Calculated properties

Formula; Space group; Case; Method; Result
clinocervantite (antimony dioxide); -; (110) slab, 10.1 Å film; rSCAN; work function φ 5.85 eV
Ga3LaPd(100); I-4m2, tetragonal; 6.3 Å film; DFT (LDA); "⟨dNN⟩ 2.605 Å; film thickness (nucleus to nucleus) 4.879 Å; shortest interatomic distance 2.409 Å"